## orthorhombic ordered Ga0.75Al0.25P (space group I2_12_12_1), neutral antisite Ga on the Al sublattice (Ga_Al), 32-site supercell, all Δμ = 0 relative to the elemental phases
MACE-MPA-0 (machine-learned potential) results
E_f: 0.39 eV

## orthorhombic Ta6W5Ru (space group Immm), neutral vacant W site (Va_W) (site 1 of 3), supercell of 24 atoms
DFT (r2SCAN) results
N(E) within ~0.4 eV of E_F: 0.650 states/eV per atom

## orthorhombic VCrB2 (space group Amm2), Mo at the vanadium position (Mo_V), 1/7 substitution
PET-OMat-S (machine-learned potential) results
ΔE_sub: 0.89 eV

## monoclinic LaCu2Bi2S2O4 (space group C2/m), B at the S position (B_S), 1/8 substitution
HSE06+D3(BJ) results
N(E) within ~0.4 eV of E_F: 0.131 states/eV per atom